According to HSE06, a hafnium–oxygen divacancy (V_Hf–V_O) in Hf1 O2 (Pca21) (charge -1, spin 1/2, on the O site with 3 Hf at a mean 2.10 Å, about C1 symmetry, nucleus: Hf with 8 O at 2.05 to 2.71 Å, 2.71 Å from the atom with the most spin) (remark: this charge is never the stable one; the electron may be partly the host's own; the isotropic part lacks core polarization) has a ¹⁷⁷Hf A-tensor eigenvalue of smallest magnitude of -7.38 MHz, a ¹⁷⁷Hf principal hyperfine coupling constant (middle by magnitude) of -7.99 MHz and a ¹⁷⁷Hf principal hyperfine coupling constant (largest in magnitude) of -8.89 MHz.